Simulation summary

| Compound | Space group | Method | Result |
|---|---|---|---|
| cubic Mg₄Pt₇Ga₆ | Im3̄m | Eliashberg theory (on r2SCAN's linear response, with PBEsol's spin-orbit correction) | electronic heat capacity coefficient calculated with r2SCAN, after any correction for spin-orbit interaction 18.82 mJ/(mol K²); anisotropic Migdal–Eliashberg critical temperature Tc (r²SCAN, SOC-corrected where applicable) 0.2 K; electron-phonon coupling constant 0.39; isotropic Eliashberg Tc (r2SCAN, SOC-corrected where applicable) 0.2 K; r2SCAN London penetration depth λL in the clean limit, including any SOC correction 52 nm; clean-limit coherence length (r2SCAN, with any SOC correction) 3410 nm |
| hexagonal Sc₂PbN | P6₃/mmc | DFT-PBEsol | mass density 7.57 g/cm^3; decomposition energy ΔEd (compound minus competing phases) -7 meV atom⁻¹; electronic density of states at the Fermi level N(EF) 0.31 per eV per atom |